Calculated properties

According to r2SCAN on HSE06 geometries, the V(Ge)–Sb(Ge) pair in Ge (germanium) (at the measured lattice, charge -2, spin 1/2, about Cs symmetry, nucleus: Ge with 4 Ge at 2.45 to 2.46 Å, 4.3 Å from the atom with the most spin, mean of 2 alike) (remark: probably depends on the cell's size; the isotropic part lacks core polarization) has an isotropic ⁷³Ge hyperfine constant of -4.20 MHz and a ⁷³Ge axial hyperfine parameter b (defined by A∥ = a + 2b) of -1.07 MHz.

At the DD-PBE0 on HSE06 geometries level, the point defect Mn(Ge) in rutile germanium dioxide (P4_2/mnm) (charge -1, spin 2, about D2h symmetry, nucleus: Ge with 6 O at 1.81 to 1.92 Å, 3.45 Å from the atom with the most spin, mean of 4 alike) (remark: the isotropic part lacks core polarization) shows an isotropic ⁷³Ge hyperfine constant of -1.87 MHz and a ⁷³Ge axial hyperfine parameter b (defined by A∥ = a + 2b) of -0.10 MHz.